Computed values

r²SCAN+rVV10 gives C/1H-WS2 (one C atom, free-standing monolayer, one top-side V_S) (remark: r2SCAN+rVV10 missed the one such barrier measured; bonds of the sheet break open) a saddle-point energy for passage through the sheet relative to the isolated atom of -1.79 eV.
RPBE on r²SCAN+rVV10 geometries gives one Ni adatom on free-standing monolayer h-BN with a Stone-Wales defect (remark: the same calculation in r2SCAN+rVV10 missed its lab check; the atom heals the defect) a saddle-point energy for permeation relative to the free atom of 0.04 eV and an energy difference between the penetration transition state and an adatom on the pristine sheet, positive if the transition state is higher of 0.47 eV.
r²SCAN+rVV10 gives single nickel atom on free-standing graphene with a C monovacancy under a 6% biaxial tensile strain (remark: this method missed its lab check; the saddle is unconfirmed) a saddle-point energy for permeation relative to the free atom of -6.67 eV, a ΔE_TS for passing through the sheet (ref. bulk Ni) of -1.82 eV and an energy difference between the penetration transition state and an adatom on the pristine sheet, positive if the transition state is higher of -4.77 eV.
rev-vdW-DF2 on r²SCAN+rVV10 geometries predicts that one W atom on free-standing monolayer 1H-MoSe2 with O in place of one Se of the upper face (remark: the same calculation in r2SCAN+rVV10 missed its lab check; the top is a crossing of two electronic states) has a saddle-point energy for permeation relative to the free atom of -1.78 eV and an energy difference between the penetration transition state and an adatom on the pristine sheet, positive if the transition state is higher of -0.04 eV.
r²SCAN+rVV10 predicts that Ta adatom on free-standing single-layer hexagonal BN with a four-atom vacancy (one N plus its three nearest neighbours) whose 6 rim atoms are singly H-terminated (remark: this method missed its lab check) has a saddle-point energy for permeation relative to the free atom of -0.17 eV, a ΔE_TS for passing through the sheet (ref. bulk Ta) of 8.13 eV and an energy difference between the penetration transition state and an adatom on the pristine sheet, positive if the transition state is higher of 0.63 eV.
rev-vdW-DF2 on r²SCAN+rVV10 geometries predicts that a single Zr atom on free-standing graphene with a mono-H-terminated divacancy (4 rim atoms, one H each) (remark: the same calculation in r2SCAN+rVV10 missed its lab check) has a saddle-point energy for permeation relative to the free atom of -2.44 eV and an energy difference between the penetration transition state and an adatom on the pristine sheet, positive if the transition state is higher of -0.29 eV.
r²SCAN+rVV10 gives one Sr atom on a free-standing octahedral (1T) SnS2 monolayer missing one S atom from its upper face (remark: this method missed its lab check; the highest hop lies on one face, not in the crossing) a saddle-point energy for permeation relative to the free atom of -3.31 eV, a ΔE_TS for passing through the sheet (ref. bulk Sr) of -1.33 eV and an energy difference between the penetration transition state and an adatom on the pristine sheet, positive if the transition state is higher of 0.68 eV.
HSE06+rVV10 on r²SCAN+rVV10 geometries predicts that one Ni atom on free-standing monolayer 1H-MoS2 with two S vacancies, one in each face and as close as they can be, at 6% biaxial tension (remark: the same calculation in r2SCAN+rVV10 missed its lab check; the saddle is unconfirmed; a lower path may be missing) has a saddle-point energy for permeation relative to the free atom of -4.50 eV and an energy difference between the penetration transition state and an adatom on the pristine sheet, positive if the transition state is higher of -1.91 eV.
RPBE on r²SCAN+rVV10 geometries predicts that Nb (single atom) / free-standing pristine 1L GaSe (remark: the same calculation in r2SCAN+rVV10 missed its lab check; the top is a crossing of two electronic states; the highest hop lies on one face, not in the crossing) has a saddle-point energy for permeation relative to the free atom of -1.00 eV.
rev-vdW-DF2 on r²SCAN+rVV10 geometries gives one Ir atom on a free-standing octahedral (1T) PtSe2 monolayer missing one Se atom from its upper face (remark: the same calculation in r2SCAN+rVV10 missed its lab check; may not be converged) a saddle-point energy for permeation relative to the free atom of -2.73 eV and an energy difference between the penetration transition state and an adatom on the pristine sheet, positive if the transition state is higher of 1.40 eV.
r²SCAN+rVV10 gives one Re atom on free-standing monolayer 1H-MoS2 with one S vacancy in the upper face (remark: this method missed its lab check; a second code binds it more weakly) a saddle-point energy for permeation relative to the free atom of -1.22 eV.
HSE06+rVV10 on r²SCAN+rVV10 geometries gives one Ag atom adsorbed on freestanding graphene with an SW defect (remark: the same calculation in r2SCAN+rVV10 missed its lab check; the atom heals the defect) a saddle-point energy for permeation relative to the free atom of 5.81 eV and an energy difference between the penetration transition state and an adatom on the pristine sheet, positive if the transition state is higher of 5.99 eV.